Simulation summary

r²SCAN+rVV10 gives the orthorhombic Ba4In2O7 (151) surface [Cmcm] (top layer a half layer of Ba, then InO2) an unoccupied surface-state position below the conduction band edge of 1.01 eV and a tensile surface stress τ averaged over in-plane directions of 1.6 N/m.

r²SCAN+U gives the orthorhombic CoO6Pt3 (021) surface [Cmmm] (top layer 2 O, then O) an unoccupied surface-state position below the conduction band edge of 0.52 eV and a tensile surface stress τ averaged over in-plane directions of 2.3 N/m.